Computed values

AgTlSn2Cl6 (space group P1), Sn-site Pb (Pb_Sn) (3-fold site), 1/6 substitution; GGA-PBEsol; substitutional energy: -0.30 eV
K2B2Se7 (space group P-1), neutral B-on-Se antisite (B_Se) (site 3 of 4), 44-atom host supercell; HSE; computed largest spacing between adjacent energy levels near the Fermi level: 1.974 eV; computed energy separation between the highest filled and lowest empty states: 1.974 eV; net spin magnetisation per cell: 1 μ_B; max. atomic spin moment m_s: 0.258 μ_B